r2SCAN+D3(BJ) gives a substitutional Sb impurity at the Se site (site 6 of 7) in Hf4Se7Te (#156) (1-in-21 replacement) a density of states within about 0.4 eV of the Fermi level of 0.198 states/eV per atom.
SOGGA11 predicts that Sc2Pd9Te (P4/mmm) has a density of states within about 0.4 eV of the Fermi level of 0.682 states/eV per atom.
r2SCAN-L predicts that a neutral Si vacancy in MoIrSi (Pnma) (24-atom cell) has a density of states within about 0.4 eV of the Fermi level of 0.672 states/eV per atom.
DFT (LDA) gives the BiZr(001) surface (#198) (8.6 Å thick) a density of states within about 0.4 eV of the Fermi level of 0.725 states/eV per atom.
rev-vdW-DF2 predicts that Se substituting for Mo in cubic perovskite BaMoO3 (Pm-3m) (25% Se) (remark: doubtful: the average over energy may be far from the value at the Fermi level itself, and can even change the other way) has a density of states within about 0.4 eV of the Fermi level of 0.369 states/eV per atom.
DFT (r2SCAN) gives a neutral Mn antisite on the Ru site (next to 12 Mn, 1 Nb and 3 Ru) in Ru3Mn8Nb (#156) (cell size N_atoms = 36) (remark: doubtful) a density of states within about 0.4 eV of the Fermi level of 0.977 states/eV per atom, a spin polarisation near the Fermi level of 4.69 % and a largest spin moment on one atom of 3.654 μB.
DFT (r2SCAN) predicts that Au2Pd7 (#12) has a density of states within about 0.4 eV of the Fermi level of 1.448 states/eV per atom, a shear modulus (Hill average) of 42.03 GPa, a Young's modulus (Hill average) of 116.8 GPa, a Poisson's ratio (Hill average) of 0.390, a longitudinal speed of sound in a polycrystal of 4.147 km/s and a transverse speed of sound in a polycrystal of 1.760 km/s.
DFT (r2SCAN) predicts that a substitutional Mn impurity at the W site in D019 Ir3W (#194) (25% Mn doping) has a density of states within about 0.4 eV of the Fermi level of 0.559 states/eV per atom, a spin polarisation near the Fermi level of 28.74 %, a net spin moment of the cell of 3.815 μB and a largest spin moment on one atom of 3.830 μB.
r2SCAN+rVV10 predicts that a neutral Te vacancy (site 1 of 5) in Mo3TiSe3Te5 (#1) (cell size N_atoms = 24) has a density of states within about 0.4 eV of the Fermi level of 0.478 states/eV per atom.
AM05 predicts that a neutral Pt-on-Rh antisite in La3Rh2PtSn3 (P31m) (27-atom cell) has a density of states within about 0.4 eV of the Fermi level of 0.497 states/eV per atom.
WC gives a neutral Al vacancy (11-fold site) in Al5CoCr (#123) (cell size N_atoms = 28) a density of states within about 0.4 eV of the Fermi level of 0.540 states/eV per atom, a spin polarisation near the Fermi level of 14.22 %, a net spin moment of the cell of 10.08 μB and a largest spin moment on one atom of 2.424 μB.
DFT (PBEsol) predicts that InAuPtY (#216) has a density of states within about 0.4 eV of the Fermi level of 0.457 states/eV per atom.
rVV10 gives a neutral S antisite on the Se site (next to 2 Nb and 1 Pd) in Nb2PdS2Se4 (#12) (cell size N_atoms = 27) a density of states within about 0.4 eV of the Fermi level of 0.223 states/eV per atom.
hybrid DFT (HSE06) predicts that AlZrTe (P4/nmm) has a density of states within about 0.4 eV of the Fermi level of 0.527 states/eV per atom.
DFT (LDA) gives a substitutional Na impurity at the Cu site (site 1 of 2) in famatinite (Cu3SbS4) (1-in-12 replacement) a density of states within about 0.4 eV of the Fermi level of 0.252 states/eV per atom.
TM predicts that neutral interstitial N in RhMgSi2 (#63) (cell size N_atoms = 32) has a density of states within about 0.4 eV of the Fermi level of 0.264 states/eV per atom.
BLYP gives V substituting for Nb in NbSn5 (Pmma) (1 in 4) a density of states within about 0.4 eV of the Fermi level of 0.527 states/eV per atom.
SOGGA11 predicts that a substitutional Zn impurity at the Ga site (site 3 of 7) in Ga13Mg3 (#38) (1-in-26 replacement) has a density of states within about 0.4 eV of the Fermi level of 0.361 states/eV per atom.
hybrid DFT (HSE06) gives a substitutional Zn impurity at the Al site in Al2C (#194) (1-in-36 replacement) a density of states within about 0.4 eV of the Fermi level of 0.071 states/eV per atom.
BEEF-vdW gives a neutral native Ga interstitial in Ga3Au4La2Sb (#115) (cell size N_atoms = 30) a density of states within about 0.4 eV of the Fermi level of 0.479 states/eV per atom.
TM gives Rh11CdTa4 (#38) (short dopant–dopant distance) a density of states within about 0.4 eV of the Fermi level of 0.550 states/eV per atom.
MS-B86bl gives Ga2Mg5Ca (#71) a density of states within about 0.4 eV of the Fermi level of 0.375 states/eV per atom.
BEEF-vdW gives a neutral Mn vacancy (next to 2 Fe and 10 Mn) in Mn7Fe (Fm-3m) (32-atom cell) a density of states within about 0.4 eV of the Fermi level of 1.570 states/eV per atom, a spin polarisation near the Fermi level of 1.32 % and a largest spin moment on one atom of 0.231 μB.
optB88-vdW gives a neutral Ge vacancy in RuSrGe3 (#194) (cell size N_atoms = 30) (remark: doubtful: the average over energy may be far from the value at the Fermi level itself, and can even change the other way) a density of states within about 0.4 eV of the Fermi level of 0.402 states/eV per atom.
r2SCAN+rVV10 predicts that a neutral Fe vacancy (8-fold site) in AlCoFe (#156) (cell size N_atoms = 36) has a density of states within about 0.4 eV of the Fermi level of 0.520 states/eV per atom, a spin polarisation near the Fermi level of -31.62 % and a largest spin moment on one atom of 2.954 μB.
DFT (PBEsol) predicts that Pd8W (#139) has a density of states within about 0.4 eV of the Fermi level of 0.801 states/eV per atom.
MS-PBEl gives CaMg4Sn3 (P4/mmm) a density of states within about 0.4 eV of the Fermi level of 0.240 states/eV per atom.
r2SCAN+D3(BJ) gives In substituting for Mo (next to 2 Mo, 5 Se and 1 Te) in Mo2Se3Te (Pm) (1 in 8) a density of states within about 0.4 eV of the Fermi level of 0.297 states/eV per atom.
DFT (PBEsol) gives a substitutional Na impurity at the Ca site in ScCaSe2 (#123) (1-in-8 replacement) a density of states within about 0.4 eV of the Fermi level of 0.386 states/eV per atom.
DFT (PBEsol) predicts that a substitutional N impurity at the O site (next to 1 Ru and 2 W) in WRuO5 (#38) ((100) biaxial strain ε∥ = -0.75% (ordered-cell indexing), 10% N) has a density of states within about 0.4 eV of the Fermi level of 0.384 states/eV per atom.
DFT (r2SCAN) predicts that a substitutional Ga impurity at the Al site (next to 9 Al and 3 Zn) in Al6Zn2Ag3 (#166) (1-in-24 replacement) has a density of states within about 0.4 eV of the Fermi level of 0.310 states/eV per atom.
DFT (PBEsol) gives a neutral W antisite on the Rh site (site 2 of 2) in Rh2MoW (#25) (cell size N_atoms = 32) a density of states within about 0.4 eV of the Fermi level of 0.806 states/eV per atom.